{"compound": "orthorhombic InScTe3", "space_group": "#36", "system": "point defect Ta_Sc", "method": "the study of a defect in HSE06 (with r2SCAN+rVV10's lattice and size correction)", "donor ionisation energy EC − ED calculated with HSE06 [eV]": 0.76, "deepest defect level from the nearest band edge (HSE06) [eV]": 0.38}
{"compound": "monoclinic ReSc3Si3", "space_group": "#14", "method": "r2SCAN", "volume [A^3/atom]": 17.2}
{"compound": "MgP2", "space_group": "C2/c", "system": "(010) surface", "method": "r2SCAN", "specific surface energy [J/m²]": 0.70}
{"compound": "(210)-oriented cubic MnCo2Ge surface", "space_group": "#225", "method": "r2SCAN", "electron work function [eV]": 4.15}